DFT results

At the r2SCAN+rVV10//rev-vdW-DF2 level, breakdown of CH2CCHC* into CH2C* and CHC* on an Ir(111) surface carrying a preadsorbed C layer of 3.9 atoms per nm² (simulation cell of 1.03 nm² in the surface plane) (remark: the same calculation in rev-vdW-DF2 missed its lab check on clean surfaces' barriers; the layer rearranges into a higher form than its reference, and a lower one may exist; the search may have missed a lower arrangement of the layer) shows an activation barrier relative to the adsorbed reactant of 1.68 eV, an E_a of the reverse step, with the products adsorbed apart as the reference of 1.14 eV and a ΔE_TS relative to the clean surface (gas-phase reference for both) of 1.07 eV.